DFT results

Sr2MgZn (space group P4/mmm) by r²SCAN => shear modulus 14.8 GPa, Young's modulus 36.5 GPa, Poisson ratio 0.23, density 3.33 g/cm³, hydrostatic bulk modulus 22.8 GPa, universal anisotropy index 0.85
SiOF2 (space group P21) by r2SCAN+rVV10 => energy above hull 20 meV/atom, cohesive energy 5.63 eV/atom, density 2.58 g/cm³
ZrScGe2 (space group P2/c) by r²SCAN => absorption of a small sphere in water (400 to 700 nm) 13 μm²/μm³, absorption of a small sphere in water (700 to 1350 nm) 5.0 μm²/μm³
C9H10ClN3O5Ru (space group P-1) by r2SCAN+rVV10 shifted to the HSE06 gap => refractive index at long wavelengths 1.84, electronic permittivity 3.37, refractive index at 589 nm 1.90, birefringence at long wavelengths 0.228, birefringence at 589 nm 0.304, Abbe number 15
Ca2SeI2 (space group R-3m) by HSE => calculated band gap 3.8 eV
Ga2RhMg (space group Cmcm) by r²SCAN => field gradient Vzz (Mg) -2.14 ×10²¹ V/m², field gradient's asymmetry (Mg) 0.51, quadrupole coupling size (Mg) 10.3 MHz, highest NQR line (Mg) 2.96 MHz, field gradient Vzz (Rh) 5.30 ×10²¹ V/m², field gradient's asymmetry (Rh) 0.78
Pt2MgSc (space group Fm-3m) by r²SCAN => interband ε2 (0.5 eV) 73, interband ε2 (0.75 eV) 19, interband ε2 (1 eV) 7.5, interband ε2 (1.25 eV) 5.9, interband ε2 (1.5 eV) 6.2, interband ε2 (2 eV) 3.9
C14H14N2O (space group P-1) by HSE => calculated least direct gap 2.87 eV, calculated band gap with spin-orbit coupling 2.83 eV